DFT results

r2SCAN gives ScFeRh2(331) surface [Fm-3m] a surface energy of 1.95 J/m2. r2SCAN gives Zr2CuAs [P21/m] a shear modulus of 82 GPa and a Young's modulus of 205 GPa. DD-RSH-CAM with spin-orbit coupling predicts that Cd6Zn(SH)S6Cl [Pmn21] has a computed band gap of 3.15 eV. r2SCAN predicts that LaNiC2 (lanthanum nickel carbide) [Amm2] has a net magnetic moment of 0.00 μB/atom. PBEsol gives ScZr2Pt2 [I4/mmm] a shear modulus of 55 GPa and a Young's modulus of 148 GPa. r2SCAN gives Ca3CdO4 [Pm-3m] a formation energy of -2.74 eV/atom. r2SCAN gives Be3ScN3 [P-31m] a formation energy of -1.35 eV/atom. r2SCAN+U predicts that MnSn2O6 [P42/mnm] has a formation energy of -1.89 eV/atom. r2SCAN gives AgAuSe(110) surface [C2/m] a surface energy of 0.37 J/m2. r2SCAN gives Fe3CuAl4 [P1] a volume of 12.8 Å³/atom. r2SCAN gives VNi2Bi [P4/nmm] a net magnetic moment of 0.00 μB/atom. HSE06 predicts that Tl3InTiGeO10 [P21/m] has a computed band gap of 1.50 eV.